Calculated properties

Compound & Case & Method & Remark & IE of occupied level 7, numbered from the top with degenerate levels merged [eV] & IE of occupied level 8, numbered from the top with degenerate levels merged [eV] & IE of occupied level 9, numbered from the top with degenerate levels merged [eV] & IE of occupied level 10, numbered from the top with degenerate levels merged [eV] \\
\hline
gaseous InHMe & name: hydrido(methyl)indium & G0W0@ωB97X-D3(BJ)//ωB97X-D3(BJ) & not checked against measurements & 13.9 & 21.7 & 24.3 & 24.5 \\